Calculated properties

Q: What does r2SCAN+rVV10 give for chalcopyrite TlCuSe2?
A: The modulus of elasticity in shear is 19 GPa and the elastic modulus (E) is 52 GPa.

Q: What does r2SCAN+rVV10 give for ordered ZrI0.5Cl2.5 (#38)?
A: The ΔEf is -1.94 eV atom⁻¹.

Q: What does r2SCAN+rVV10 give for CsAgO (#63)?
A: The calculated bandgap is 1.55 eV.

Task: estimate the LDA result for PbBi2O6 (#162).
Answer: calculated min. direct gap 0.90 eV

Q: What does HSE give for K3AuO2 (#58)?
A: The calculated min. direct gap is 3.20 eV, the density is 4.23 g/cm³ and the ΔE vs. competing phases is -94 meV atom⁻¹.

In experiments on BiSCl (SbSI type, Pnma), the band gap is 1.89 eV.
Q: What does HSE give for BiSCl (#186)?
A: The calculated min. direct gap is 2.38 eV.

Q: What does GGA-PBEsol give for MnU2O6 (#136)?
A: The ΔEf is -2.74 eV atom⁻¹.

Task: estimate the r²SCAN result for Rb2ZrF6 (#164).
Answer: ion-clamped dielectric constant (r²SCAN) 2.16

Q: What does r2SCAN+rVV10 give for Au2ThF6 (#72)?
A: The net magnetic moment μ is 0.00 μB per atom.

Task: estimate the r²SCAN result for Mg3Fe3Ti2O12 (P1).
Answer: ΔEf -2.47 eV atom⁻¹

Task: estimate the r2SCAN+U result for LiCo2O3 (#12).
Answer: density 5.54 g/cm³ and ΔE vs. competing phases 44 meV atom⁻¹

Task: estimate the r²SCAN result for BaSnN2 (R-3m).
Answer: density 7.41 g/cm³, ΔE vs. competing phases 316 meV atom⁻¹ and energy of cohesion 3.92 eV atom⁻¹